Within vdW-DF-cx, NbWMo4 [No. 65] is found to have a mean density of states in a window of roughly ±0.2 eV centred on E_F of 0.507 states/eV per atom.